Calculated properties

Compound; Space group; Case; Theory; Remark; Ionization potential [eV]
CeYbSe3; Cmcm; (110) face, film 3.8 angstroms in thickness; DFT (r2SCAN); 4f levels left out; 5.86
LaSbO4 (lanthanum orthoantimonate); C2/c; (001) face, film 8.2 angstroms in thickness; hybrid DFT (HSE06); -; 6.77
ScRbCs2F6; -; (110) thin film, slab thickness of about 13 Å, surface indexed in the ordered cell; HISS+SOC; -; 9.45
NbCs2SeCl5; I4mm; (100) face, film 3.6 angstroms in thickness; DFT-LDA; -; 6.27
Ga2Ge2O7; P2_1/c; (010) face, film 14.6 angstroms in thickness; hybrid DFT (HSE06); -; 8.90
Mo2VTaO11; R3m; ultrathin sheet, layer count 2; vdW-DF-C09; doubtful; 8.50
BiSeBr (bismuth selenide bromide); P6_3mc; ultrathin sheet, layer count 2; HSE06+D3; doubtful; 7.02
Ag2Ca3F8; P2/m; (100) face, film 20.0 angstroms in thickness; DFT (r2SCAN); -; 5.72